Co4Al3Fe (space group P4/mmm), +1% biaxial strain in the (100) plane by PBE -> volume 11.8 Å3/atom
SnPbGe2 (space group No. 160), +1% uniaxial strain along [0001] by MACE-MPA-0 (machine-learned potential) -> volume 30.5 Å3/atom